Simulation summary

| Crystal | Space group | Case | Theory | Remark | Result | experiment |
|---|---|---|---|---|---|---|
| SrCa3Au2O4Cl2 | No. 6 | - | hybrid DFT (HSE06) | - | volume 19.8 Å³ per atom | - |
| AgInTe2 | I-42d | Cu substituting for In, 1 in 8 | hybrid DFT (HSE06) | - | theoretical widest band gap in the vicinity of the Fermi level 0.896 eV; theoretical occupied-unoccupied gap 0.000 eV | undoped AgInTe2 (I-42d): band gap = 1.0 eV (approximate) |
| Ba4PBiO(100) surface | No. 107 | 10.2 Å film | r²SCAN+rVV10 | doubtful: it includes the strain energy of another functional's geometry | surface energy σ 0.59 J m⁻² | - |
| Ba3Au2Ge4 | No. 12 | - | hybrid DFT (HSE06) | - | density of states within about 0.2 eV of the Fermi energy 0.467 states/eV per atom | - |
| MgGaAlO4 | No. 8 | - | DD-PBE0 | - | theoretical widest band gap in the vicinity of the Fermi level 6.758 eV; theoretical occupied-unoccupied gap 6.758 eV | - |
| InGaAl4As6 | No. 6 | - | DFT (PBEsol) | - | theoretical widest band gap in the vicinity of the Fermi level 0.974 eV; theoretical occupied-unoccupied gap 0.974 eV | - |
| CeRu4Sn6(100) surface | No. 121 | 10.3 Å film | SevenNet-0 (machine-learned potential) | - | surface energy σ 1.30 J m⁻² | - |
| Sr2AgGe2 | No. 12 | - | DFT (r2SCAN) | - | ΔH_f -0.59 eV per atom | - |
| Ti2VAu | No. 131 | point defect Mn_{Ti}, 1 in 16 | r²SCAN+rVV10 | - | electron spin polarization in an energy window around E_F 10.51 %; largest atomic spin magnetic moment 3.244 μB | - |
| La3AgO6 | No. 10 | - | HSEsol | - | theoretical direct band gap 2.655 eV; m_h* (harmonic average over directions) 2.636 m₀ | - |
| Pt6Ni5Al | C2/m | (100) surface, 19.4 Å film | BEEF-vdW | - | work function φ 5.43 eV | - |
| infinite-layer CaCuO2 | - | neutral point defect F_{i}, 32-atom cell, from the pure elements | DFT (r2SCAN) | - | E_form -1.57 eV | - |
| SrCa3Zr4O12 | No. 6 | - | rSCAN | - | 50th-percentile optical transition energy 8.759 eV | - |
| Cu6Ru6Nb3Ir | No. 156 | - | DFT (LDA) | - | theoretical VBM–CBM gap 0.00 eV | - |
| VCr5 | Cmmm | (010) surface, 12.0 Å film | DFT (r2SCAN) | - | work function φ 4.87 eV | - |
| SrMgPd2 | No. 166 | - | PET-MAD-S 1.6 (machine-learned potential) | - | ΔH_f -0.63 eV per atom | - |